First-principles data

Calculations on NiPtGe2 (P2_1/m) with r²SCAN yield an unscreened free-carrier plasma energy ħω_p of 4.64 eV, a lowest principal unscreened plasma frequency of 4.18 eV, a first (lowest) plasmon energy of 18.73 eV, a solar absorptance of an opaque sample of 45 %, a visible light transmittance of a 10 nm film of 23 % and a spectral width of the indefinite-permittivity range of 0.00 eV.
With r²SCAN, we obtain for Ti4Mn (I4/m) an unscreened free-carrier plasma energy ħω_p of 3.27 eV, a lowest principal unscreened plasma frequency of 2.80 eV, a first (lowest) plasmon energy of 9.47 eV, a solar absorptance of an opaque sample of 43 %, a visible light transmittance of a 10 nm film of 17 % and a spectral width of the indefinite-permittivity range of 0.00 eV.
With r²SCAN, we obtain for ScCo4In (F-43m) an unscreened free-carrier plasma energy ħω_p of 3.89 eV, a first (lowest) plasmon energy of 14.29 eV, a plasmonic FOM (−Re ε/Im ε) at 633 nm of 0.19, a solar absorptance of an opaque sample of 39 %, a visible light transmittance of a 10 nm film of 23 % and a ⟨ε2^inter⟩ (800–2500 nm) of 44.
Calculations on MgPd3 (I4/mmm) with r²SCAN yield an unscreened free-carrier plasma energy ħω_p of 3.95 eV, a plasmonic FOM (−Re ε/Im ε) at 633 nm of 0.05, a solar absorptance of an opaque sample of 39 %, a visible light transmittance of a 10 nm film of 22 %, a spectral width of the indefinite-permittivity range of 0.00 eV and a ⟨ε2^inter⟩ (800–2500 nm) of 38.
Calculations on NiIr2Te4 (Fd-3m) with r²SCAN yield an unscreened free-carrier plasma energy ħω_p of 1.73 eV, a first (lowest) plasmon energy of 19.24 eV, a solar absorptance of an opaque sample of 51 %, a visible light transmittance of a 10 nm film of 26 % and a ⟨ε2^inter⟩ (800–2500 nm) of 34.
Calculations on Ru2Zn3Sn2 (Pnma) with r²SCAN yield an unscreened free-carrier plasma energy ħω_p of 3.69 eV, a lowest principal unscreened plasma frequency of 1.64 eV, a first (lowest) plasmon energy of 16.40 eV, a solar absorptance of an opaque sample of 53 %, a visible light transmittance of a 10 nm film of 28 % and a spectral width of the indefinite-permittivity range of 0.38 eV.
Calculations on Sr4La2Bi3O2 (I4/mmm) with r²SCAN+rVV10 yield an unscreened free-carrier plasma energy ħω_p of 2.03 eV, a lowest principal unscreened plasma frequency of 0.19 eV, a first (lowest) plasmon energy of 0.85 eV, a width of the transparent window on the high-energy side of the plasmon of 0.12 eV, a solar absorptance of an opaque sample of 70 % and a visible light transmittance of a 10 nm film of 45 %.
With r²SCAN, we obtain for Ti5Rh6Au (Immm) an unscreened free-carrier plasma energy ħω_p of 2.91 eV, a lowest principal unscreened plasma frequency of 2.42 eV, a first (lowest) plasmon energy of 10.64 eV, a solar absorptance of an opaque sample of 44 %, a visible light transmittance of a 10 nm film of 18 % and a spectral width of the indefinite-permittivity range of 0.00 eV.
Calculations on RhPdZnSn (F-43m) with r²SCAN yield an unscreened free-carrier plasma energy ħω_p of 6.63 eV, a first (lowest) plasmon energy of 13.07 eV, a plasmonic FOM (−Re ε/Im ε) at 633 nm of 0.20, a solar absorptance of an opaque sample of 39 %, a visible light transmittance of a 10 nm film of 44 % and a ⟨ε2^inter⟩ (800–2500 nm) of 9.7.
Calculations on LaPd4Cu (P-6m2) with r²SCAN yield an unscreened free-carrier plasma energy ħω_p of 3.73 eV, a lowest principal unscreened plasma frequency of 3.56 eV, a first (lowest) plasmon energy of 7.82 eV, a plasmonic FOM (−Re ε/Im ε) at 633 nm of 0.05, a solar absorptance of an opaque sample of 41 % and a visible light transmittance of a 10 nm film of 20 %.
Calculations on NbNiRu (Amm2) with r²SCAN yield an unscreened free-carrier plasma energy ħω_p of 3.55 eV, a lowest principal unscreened plasma frequency of 2.90 eV, a first (lowest) plasmon energy of 22.74 eV, a solar absorptance of an opaque sample of 35 %, a visible light transmittance of a 10 nm film of 10 % and a spectral width of the indefinite-permittivity range of 0.00 eV.
Calculations on LaAg4Ga2 (Cmmm) with r²SCAN yield an unscreened free-carrier plasma energy ħω_p of 5.03 eV, a lowest principal unscreened plasma frequency of 4.90 eV, a first (lowest) plasmon energy of 10.54 eV, a plasmonic FOM (−Re ε/Im ε) at 633 nm of 0.43, a solar absorptance of an opaque sample of 35 % and a visible light transmittance of a 10 nm film of 30 %.
With r²SCAN, we obtain for Ti4CrAl3 (P4/mmm) an unscreened free-carrier plasma energy ħω_p of 3.01 eV, a lowest principal unscreened plasma frequency of 1.24 eV, a first (lowest) plasmon energy of 16.83 eV, a solar absorptance of an opaque sample of 44 %, a visible light transmittance of a 10 nm film of 20 % and a spectral width of the indefinite-permittivity range of 0.00 eV.
Calculations on Pd6AlGe (P4/mmm) with r²SCAN yield an unscreened free-carrier plasma energy ħω_p of 3.99 eV, a solar absorptance of an opaque sample of 38 %, a visible light transmittance of a 10 nm film of 12 %, a spectral width of the indefinite-permittivity range of 0.00 eV and a ⟨ε2^inter⟩ (800–2500 nm) of 35.
Calculations on SrMgPt2Ga4 (Amm2) with r²SCAN yield an unscreened free-carrier plasma energy ħω_p of 4.60 eV, a lowest principal unscreened plasma frequency of 3.99 eV, a first (lowest) plasmon energy of 13.94 eV, a plasmonic FOM (−Re ε/Im ε) at 633 nm of 0.42, a solar absorptance of an opaque sample of 37 % and a visible light transmittance of a 10 nm film of 26 %.
Calculations on Ca3LaRh2 (C2/m) with r²SCAN yield an unscreened free-carrier plasma energy ħω_p of 2.07 eV, a lowest principal unscreened plasma frequency of 1.73 eV, a first (lowest) plasmon energy of 9.28 eV, a plasmonic FOM (−Re ε/Im ε) at 633 nm of 0.15, a solar absorptance of an opaque sample of 45 % and a visible light transmittance of a 10 nm film of 32 %.